DFT results

Ruddlesden-Popper Sr2ZrO4 (space group I4/mmm), -3% biaxial strain in the (001) plane by DFT-r2SCAN → lattice constant a 3.999 Å, lattice constant c 13.03 Å, density 5.266 g/cm³, mean distance to the nearest neighbour 2.163 Å, shortest distance from Zr to its first shell of neighbours 2.000 Å, longest distance from Zr to its first shell of neighbours 2.143 Å
LiAlSn2O6 (space group P4/mmm) by DFT-PBEsol → volume 12.7 Å³/atom